Calculated properties

3-atom iridium cluster supported on monolayer PtSe2 in the 1T phase, best structure from the search, no reaction with the substrate; r2SCAN+rVV10 (remark: this method missed its lab check; rests on an intact structure that is metastable against reacting with the surface); E_b/n relative to isolated adatoms (positive = attractive): 1.31 eV; binding energy of one atom to the rest of the adsorbed cluster, relative to an isolated adatom (positive if bound): 2.41 eV; E/atom above the bulk metal: 3.39 eV; energy released per atom on forming the adsorbed cluster from free gas-phase atoms (positive if exothermic): 4.19 eV
gas-phase ion-pair formation e⁻ + SiH(NEt2) → Si(NEt2)⁺ + H⁻ + e⁻; PBE0-D3(BJ)//ωB97X-D3(BJ) (remark: not checked against measurements); thermochemical threshold E_th(0 K): 8.59 eV
the Ta vacancy on Si/Ta-terminated CuAl2-type Ta2Si(101), ideal cut, lowest-energy termination; RPBE (remark: the same calculation in r2SCAN missed its lab check on pure metals' adatoms; uses lower magnetic states in which it wasn't relaxed; this ideal face wouldn't be stable in equilibrium); E_m∥, migration barrier in the [-1-11] direction: 2.40 eV
bare Ru(0001), Cl atom (bonded to 3 Ru of the surface) of reacted HCl (split into Cl (on Ru) and H (on Ru)), coverage 0.99 per nm²; r2SCAN ΔSCF on r2SCAN+rVV10 geometries (remark: other products may be lower); binding energy E_b of the chlorine 2p3/2 level with respect to the Fermi energy after calibration to one experimental line: 198.86 eV
gas-phase dissociative ionization e⁻ + SnMe3(OH) → SnMe3 + OH⁺ + 2 e⁻; CCSD(T)//ωB97X-D3(BJ) (remark: not checked against measurements); thermochemical threshold E_th(0 K): 17.08 eV
theta-copper dialuminide, substitutional Ge on the Al site (Ge_Al); DFT-PBEsol (remark: not checked against measurements); lowest eigenvalue of the elastic dipole tensor (positive for lattice expansion): -0.2 eV; intermediate principal elastic dipole component (sign convention: positive = expansive): 0.0 eV; maximum eigenvalue of the elastic dipole tensor P_ij (positive = expansive): 2.0 eV
a-In2O3, O atom (bonded to 3 In; 3.81 Å from the defect) (the higher in coupling of 2 such) at interstitial H (charge -1; as a hydroxyl; nearest metals In at 2.6 Å, In at 2.7 Å, In at 2.8 Å, In at 2.8 Å and In at 3.1 Å); LAK on r2SCAN geometries (remark: such values missed their lab check; a learned potential made the glass; it may ionize in a larger cell; metals trap two of the electrons, and in HSE06 such forms are almost never as stable as charge +1; includes a lasting rearrangement of the glass); ¹⁷O NMR quadrupolar coupling parameter C_Q: 4.34 MHz
cyclo[CCCHCHCH] adsorbed on Al/Sc-terminated Al3Sc(111) precovered with 13.8 Al per nm², cell cross-section 1.16 nm^2; r2SCAN+rVV10//rev-vdW-DF2 (remark: the same calculation in rev-vdW-DF2 missed its lab check on clean surfaces; the surface itself rearranges; an adsorbed state may be short-lived); formation energy (reference species: CH4(g), H2(g)): 6.51 eV; ΔE_ads relative to the clean surface (positive = weaker adsorption): 0.51 eV
gas-phase dissociative ionization e⁻ + Rh(CO)(CNMe) → Rh(CNMe)⁺ + CO + 2 e⁻, CNMe: methyl isocyanide; r2SCAN-D4//ωB97X-D3(BJ) (remark: not checked against measurements); thermochemical threshold E_th(0 K): 8.73 eV
alumina (Al2O3), Al knock-on, corundum phase, site bonded to 6 oxygen atoms, 190-atom box at 0 K, one simulation with 81 eV transferred to the atom, knock-on in the [1 -0.12 -0.88 -0.05] direction, 38° from head-on with a bonded neighbor, initial line of flight missing the aluminum atom 2.7 Å ahead by 0.8 Å; r2SCAN molecular dynamics; recoil atom kinetic energy after 407.78 fs: 0.02 eV
Si40O70 model of amorphous SiOₓ with x = 1.75, reaction Si-O + NH3 → Si-NH2 + H-O of one molecule with one Si-O bond, minimum over the sampled bonds of this type; PBE0-D3(BJ) on r2SCAN+rVV10 geometries (remark: the same calculation in r2SCAN+rVV10 missed its lab check on reaction energies; the glass is a bond-switching model); reaction energy ΔE referenced to the isolated molecule and the bare glass, negative if favorable: -0.22 eV
Ru2Al3 (space group I4/mmm), off-center F on Al's site, the 4e Al site; LAK + defect scattering theory (remark: not checked against measurements); average residual resistivity per at.% over crystal directions, dilute limit: 51.3 μΩ cm per at.%